Calculations on trigonal cesium aluminum bismuth hydride (CsAlBiH) in P3m1 with HSE06 yield an enthalpy of formation of -0.34 eV atom⁻¹. With RPA@r2SCAN, we obtain for hexagonal ruthenium monoboride in P-6m2 an enthalpy of formation of -0.30 eV atom⁻¹. Calculations on monoclinic niobium selenide (Nb2Se3) in P2_1/m with r²SCAN yield an enthalpy of formation of -1.00 eV atom⁻¹. With PBEsol, we obtain for In2Cu5Ir5 in P2/m (1 + 1 superlattice) an enthalpy of formation of 0.35 eV atom⁻¹. Calculations on tetragonal La2SeSF2 in P4mm (superlattice, 1/1 stacking) with SevenNet-l3i5 (machine-learned potential) yield an enthalpy of formation of -3.07 eV atom⁻¹. With PBEsol, we obtain for monoclinic CsKCAs2 in Cm (superlattice, 1/1 stacking) an enthalpy of formation of 0.06 eV atom⁻¹. With r2SCAN+D3(BJ), we obtain for 2H-niobium disulfide an enthalpy of formation of -1.28 eV atom⁻¹. Experimentally, NbS2 (phase not stated) has a formation enthalpy of -356 kJ/mol (298.15 K). Calculations on TiMoCu in P4/nmm with HSE06 yield an enthalpy of formation of -0.15 eV atom⁻¹. Calculations on orthorhombic tantalum molybdenum ruthenium silicide (TaMoRu2Si2) in Pmm2 (superlattice, 1/1 stacking) with RPA@r2SCAN yield an enthalpy of formation of -0.41 eV atom⁻¹. With HSE06, we obtain for tetragonal CaYSeS in P4mm (superlattice, 4/4 stacking) an enthalpy of formation of -2.14 eV atom⁻¹. Calculations on Ta2NiRh in Pmm2 (3 + 3 superlattice) with MACE-MPA-0 (machine-learned potential) yield an enthalpy of formation of -0.30 eV atom⁻¹. Calculations on cubic palladium diselenide in Pa-3 with r²SCAN yield an enthalpy of formation of -0.28 eV atom⁻¹.